bare GaN(10-10) surface, reaction Sc (adatom) + Ga (top layer) → Sc (top layer) + Ga (adatom) (an adatom's exchange into the top layer), 1.32 nm² supercell / r2SCAN+rVV10 (remark: not checked against measurements) / ΔE$_{rxn}$ -1.56 eV / energy of reaction to the product, lowest-energy site found -1.64 eV
Ru (0001), bare, reaction Ru(EtCp)2 → C14H17Ru* + H* (by C-H scission; Ru(EtCp)2 = bis(ethylcyclopentadienyl)ruthenium) at a full inhibitor layer of 3-hexyne (bound by hexyne → C6H9* + ½ H2; 3.2 per nm²), surface cell area 1.57 nm² / r2SCAN+rVV10 (remark: not checked against measurements) / energy of the adsorbed products relative to the separated reactants 0.69 eV
a-HfO$_2$ with an OH site density of 6.7 sites/nm², reaction O-H* + Hf(MeCp)2Me2 → O-Hf(MeCp)2Me* + CH4 (Hf(MeCp)2Me2 = dimethylbis(methylcyclopentadienyl)hafnium) at a full inhibitor layer of acetic acid (bound by AcOH + OH* → C2H3O2* + H2O; 6.7 per nm²), less one molecule per cell,, surface cell area 1.19 nm² / optB88-vdW//r2SCAN+rVV10 (remark: not checked against measurements; a surface atom is drawn up, over an unknown barrier; one patch of a glass that a learned potential made) / energy of the adsorbed products relative to the separated reactants -2.01 eV / ΔE$_{rxn}$ (separated reactants → separated products) -1.88 eV
*Al(CH$_3$)F$_2$ → *Al(CH$_3$)F + *F over Mo(110) / r2SCAN+rVV10//rev-vdW-DF2 (remark: this method puts whole depositions too far uphill) / surface reaction energy ΔE, each adsorbate in its own cell 0.49 eV
amorphous SiO$_2$ surface bearing 4.1 OH groups per nm², reaction O-H* + O-ZnMe* → (O)2Zn* + CH4 (later ligand exchange; following O-H* + ZnMe2 → O-ZnMe* + CH4; the grafted Zn is bonded to one O of the surface), 1.45 nm² supercell / rev-vdW-DF2//r2SCAN+rVV10 (remark: not checked against measurements; one patch of a glass that a learned potential made) / E$_{rxn}$ to the isolated products, best site sampled 0.17 eV
Si(110) covered by a monolayer of hydrogen (one atom bound to each uppermost Si), reaction PCl3 → PCl2* + Cl* (opening one of the surface's Si-Si bonds), surface cell area 1.25 nm² / optB88-vdW//r2SCAN+rVV10 (remark: not checked against measurements) / reaction energy with the products still adsorbed and the surface annealed, referenced to the separated reactants 0.11 eV
Al(CH$_3$)Cl$_2$_ad → Al(CH$_3$)Cl_ad + Cl_ad on Al-terminated γ-TiAl (110) / r2SCAN+rVV10//rev-vdW-DF2 (remark: this method puts whole depositions too far uphill; the slab's lower magnetic state isn't used) / surface reaction energy ΔE, each adsorbate in its own cell 0.23 eV
the reaction C6H6* → cyclo[CCHCHCHCHCH]* + H* on Si-terminated C54-TiSi2(111) precovered with 18.4 Si per nm², 1.36 nm² cell / r2SCAN+rVV10//rev-vdW-DF2 (remark: not checked against measurements; the surface itself rearranges; the layer rearranges into a lower form than its reference; an adsorbed state may be short-lived; the layer is metastable) / surface reaction energy ΔE, each adsorbate in its own cell -1.21 eV
CF$_2$CO(a) → CF$_2$(a) + CO(a) on the iridium (211) surface / optB88-vdW//rev-vdW-DF2 (remark: not checked against measurements) / surface reaction energy ΔE, each adsorbate in its own cell -1.76 eV
clean α-Al$_2$O$_3$(0001), etch step CCl4(g) → CCl3 (near the surface, with no covalent bond to it) + Cl (on 1 Al), where the CCl3 is held as a cation (CCl4 breaking its C-Cl bond), 1.37 nm² supercell / r2SCAN+rVV10 (remark: not checked against measurements; the product is barely a minimum) / energy of reaction, separated reactants to product -0.42 eV
a-Ta$_2$O$_5$ with an OH site density of 4.7 sites/nm², reaction MoCl5 → MoCl4* + Cl* (with one of the surface's O pulled off it and onto the Mo in the product's settled form), surface cell area 1.27 nm² / rev-vdW-DF2//r2SCAN+rVV10 (remark: not checked against measurements; one patch of a glass that a learned potential made; other bonds change too; the slab has a lower form) / reaction energy with the products still adsorbed and the surface annealed, referenced to the separated reactants -2.30 eV
reaction Rh(cod)(Cp)* + O* → Rh(cyclo[CCHCHCHCH])(cod)* + OH* on Rh(211), cod: 1,5-cyclooctadiene / rev-vdW-DF2 (remark: this method puts whole depositions too far uphill) / surface reaction energy ΔE, each adsorbate in its own cell -1.25 eV